DFT results

amorphous In-Ga-Zn oxide (In:Ga:Zn = 2:1:3), O atom (bonded to 1 Ga and 3 Zn; 2.76 Å from the defect) at an O vacancy holding one H (charge -1; as H on metal; the missing O was bonded to 2 In and 1 Ga; nearest metals Ga at 2.0 Å, In at 2.4 Å, In at 2.4 Å, Zn at 3.1 Å and Ga at 3.1 Å)
functional: HSE06 on r2SCAN geometries
remark: such values missed their lab check; a learned potential made the glass; it may ionize in a larger cell; metals trap two of the electrons, and in HSE06 such forms are almost never as stable as charge +1; includes a lasting rearrangement of the glass
oxygen-17 quadrupolar coupling C_Q: -2.99 MHz

α-cristobalite SiO2(101) with 4.9 single silanols per nm², etch step (*NH)SiF(CH3)2 + H2O(g) → *NH2 + SiF(CH3)2(OH)(g) (H2O breaking the last Si-N back bond), 1.63 nm² cell
functional: r2SCAN+rVV10
change in outward dipole moment per cell after the reaction step and removal of any gaseous product, relative to the surface before the step: -0.26 e Å

a-SiC:H with 42 at.% H (modeled as Si40C44H60), reaction Si-H + CH3OH → Si-OCH3 + H2 of one molecule with one Si-H bond, one site selected as typical, initial bond length 1.48 Å, attacked Si linked to 1 H and 3 C, leaving-group H to 1 Si
functional: r2SCAN+rVV10
remark: barely checked against measurements; the glass is a bond-switching model; probably about 0.2 eV too low, to judge by coupled cluster on molecules
E_TS (vs. free gas + empty glass): 2.45 eV
activation energy E_a from the lowest-energy pre-reaction state at the bond: 2.50 eV

Ce_Ga-substituted α-Ga2O3 (R-3c) at an Ce fraction of 1.56% on the Ga site, 6.5×10²⁰ cm⁻³, periodic dopants in charge state q = 0, undoped lattice parameters from r2SCAN, w/o SOC
functional: r2SCAN meta-GGA
remark: not checked against measurements; dopant states pin the Fermi level, so the carrier count is an estimate
shift due to doping of the lowest-energy majority-spin level arising from the splitting of the valence band maximum (VBM): -0.015 eV
spectral weight of the lowest majority-spin VBM-derived level: 85 %
doping-induced energy shift of the second-lowest VBM sublevel, majority spin: 0.073 eV
spectral weight of the second-lowest VBM-derived level (majority spin): 9 %